| formula | space group | method | resistivity at 300 K of a square wire 8 nm wide [μΩ cm] |
|---|---|---|---|
| LaCuAl4Ge2 | R-3m | PBEsol | 35.3 |
| trigonal LiYCu<sub>2</sub>P<sub>2</sub> | P-3m1, trigonal | PBEsol | 92.7 |